First-principles data

With HSE06, we obtain for a substitutional S impurity at the C site complexed with a C-on-Si antisite (S_C–C_Si) in 4H-silicon carbide in P6_3mc (4H polytype, charge +1, spin 1/2, on the hexagonal site of C and the quasi-cubic site of Si, about Cs symmetry, nucleus: Si with 4 C at 1.87 to 1.89 Å, 2.61 Å from the atom with the most spin, mean of 2 alike) (remark: the isotropic part lacks core polarization) an isotropic part of the ²⁹Si hyperfine tensor of -53.7 MHz and an axial component b of the ²⁹Si hyperfine tensor (A∥ = a + 2b) of -2.75 MHz.